Q: What does r2SCAN give for a Zn atom (bonded to 4 O; 3.74 Å from the defect) at an O vacancy holding two H (charge 0; as two H on metals; the missing O was bonded to 1 In and 3 Zn; nearest metals Zn at 1.9 Å, Zn at 2.0 Å, In at 2.1 Å, Zn at 2.7 Å and Zn at 2.9 Å) in amorphous ternary oxide containing indium and zinc in a mole ratio of 1 to 2 (remark: such values missed their lab check; a learned potential made the glass)?
A: The ⁶⁷Zn C_Q is 17.1 MHz and the EFG asymmetry parameter η is 0.12.